Computed values

* NiAuS2 (space group No. 194): r2SCAN interband ε2 (3 eV) 9.0, interband ε2 (5 eV) 11
* Y6Bi2SbSe3 (space group C2/m): r²SCAN+rVV10 interband ε2 (3 eV) 10, interband ε2 (5 eV) 9.5